- Sc2Ba3O5S [P4/mmm, No. 123]: DFT-r2SCAN rms displacement of Ba along c at 298 K 0.094 Å, 298 K rms displacement ⟨u_⊥c²⟩^(1/2) of barium atoms 0.087 Å, rms displacement of Sc along c at 298 K 0.078 Å, 298 K rms displacement ⟨u_⊥c²⟩^(1/2) of scandium atoms 0.067 Å, rms displacement of O along c at 298 K 0.110 Å, 298 K rms displacement ⟨u_⊥c²⟩^(1/2) of oxygen atoms 0.089 Å
- iridarsenite (IrAs2): DFT-r2SCAN square root of the a-axis mean-square displacement of Ir at 298 K 0.051 Å, rms displacement of Ir along the b axis at 298 K 0.049 Å, rms displacement of Ir along c at 298 K 0.049 Å, square root of the a-axis mean-square displacement of As at 298 K 0.058 Å, rms displacement of As along the b axis at 298 K 0.056 Å, rms displacement of As along c at 298 K 0.057 Å
- NiNd2BaO5 [Immm, No. 71]: r2SCAN+U square root of the a-axis mean-square displacement of Ni at 298 K 0.054 Å, rms displacement of Ni along the b axis at 298 K 0.096 Å, rms displacement of Ni along c at 298 K 0.082 Å, square root of the a-axis mean-square displacement of O at 298 K 0.089 Å, rms displacement of O along the b axis at 298 K 0.109 Å, rms displacement of O along c at 298 K 0.087 Å
- RuLaSi2 [P21/m, No. 11]: DFT-r2SCAN square root of the a-axis mean-square displacement of Si at 298 K 0.077 Å, rms displacement of Si along the b axis at 298 K 0.074 Å, rms displacement of Si along c at 298 K 0.074 Å
- Fe2La2S5 [Cmc21, No. 36]: DFT-r2SCAN square root of the a-axis mean-square displacement of S at 298 K 0.096 Å, rms displacement of S along the b axis at 298 K 0.091 Å, rms displacement of S along c at 298 K 0.095 Å
- SbO5As [P212121, No. 19]: DFT-r2SCAN square root of the a-axis mean-square displacement of Sb at 298 K 0.059 Å, rms displacement of Sb along the b axis at 298 K 0.068 Å, rms displacement of Sb along c at 298 K 0.066 Å, square root of the a-axis mean-square displacement of As at 298 K 0.065 Å, rms displacement of As along the b axis at 298 K 0.074 Å, rms displacement of As along c at 298 K 0.072 Å
- ordered Ba0.5Sr1.5Si [Pmc21, No. 26]: DFT-r2SCAN square root of the a-axis mean-square displacement of Si at 298 K 0.121 Å, rms displacement of Si along the b axis at 298 K 0.117 Å, rms displacement of Si along c at 298 K 0.124 Å
- PaBa2O4 [Pbam, No. 55]: DFT-r2SCAN square root of the a-axis mean-square displacement of Ba at 298 K 0.081 Å, rms displacement of Ba along the b axis at 298 K 0.091 Å, rms displacement of Ba along c at 298 K 0.081 Å, square root of the a-axis mean-square displacement of Pa at 298 K 0.082 Å, rms displacement of Pa along the b axis at 298 K 0.071 Å, rms displacement of Pa along c at 298 K 0.055 Å
- 2H-WS2: r2SCAN+rVV10 rms displacement of W along c at 298 K 0.080 Å, 298 K rms displacement ⟨u_⊥c²⟩^(1/2) of tungsten atoms 0.056 Å, rms displacement of S along c at 298 K 0.084 Å, 298 K rms displacement ⟨u_⊥c²⟩^(1/2) of sulfur atoms 0.070 Å
- SrK2P4O12 [I-4, No. 82]: DFT-r2SCAN rms displacement of K along c at 298 K 0.132 Å, 298 K rms displacement ⟨u_⊥c²⟩^(1/2) of potassium atoms 0.162 Å, rms displacement of Sr along c at 298 K 0.094 Å, 298 K rms displacement ⟨u_⊥c²⟩^(1/2) of strontium atoms 0.090 Å, rms displacement of P along c at 298 K 0.092 Å, 298 K rms displacement ⟨u_⊥c²⟩^(1/2) of phosphorus atoms 0.090 Å
- shimazakiite-4O (Ca2B2O5): DFT-r2SCAN square root of the a-axis mean-square displacement of O at 298 K 0.110 Å, rms displacement of O along the b axis at 298 K 0.088 Å, rms displacement of O along c at 298 K 0.086 Å
- Na2NiO2 [Cmc21]: r2SCAN+U square root of the a-axis mean-square displacement of O at 298 K 0.079 Å, rms displacement of O along the b axis at 298 K 0.091 Å, rms displacement of O along c at 298 K 0.104 Å
- IrRu7O16 [Immm, No. 71]: DFT-r2SCAN square root of the a-axis mean-square displacement of Ru at 298 K 0.049 Å, rms displacement of Ru along the b axis at 298 K 0.050 Å, rms displacement of Ru along c at 298 K 0.045 Å, square root of the a-axis mean-square displacement of Ir at 298 K 0.047 Å, rms displacement of Ir along the b axis at 298 K 0.046 Å, rms displacement of Ir along c at 298 K 0.042 Å
- ScSr2F7 [P21/c, No. 14]: DFT-r2SCAN square root of the a-axis mean-square displacement of Sr at 298 K 0.093 Å, rms displacement of Sr along the b axis at 298 K 0.083 Å, rms displacement of Sr along c at 298 K 0.082 Å, square root of the a-axis mean-square displacement of Sc at 298 K 0.078 Å, rms displacement of Sc along the b axis at 298 K 0.075 Å, rms displacement of Sc along c at 298 K 0.076 Å
- SnNa2O3 [C2/c, No. 15]: DFT-r2SCAN square root of the a-axis mean-square displacement of Na at 298 K 0.101 Å, rms displacement of Na along the b axis at 298 K 0.104 Å, rms displacement of Na along c at 298 K 0.099 Å, square root of the a-axis mean-square displacement of Sn at 298 K 0.057 Å, rms displacement of Sn along the b axis at 298 K 0.057 Å, rms displacement of Sn along c at 298 K 0.067 Å
- K2Se2O7 [C2/c]: DFT-r2SCAN square root of the a-axis mean-square displacement of K at 298 K 0.155 Å, rms displacement of K along the b axis at 298 K 0.159 Å, rms displacement of K along c at 298 K 0.143 Å, square root of the a-axis mean-square displacement of Se at 298 K 0.116 Å, rms displacement of Se along the b axis at 298 K 0.127 Å, rms displacement of Se along c at 298 K 0.123 Å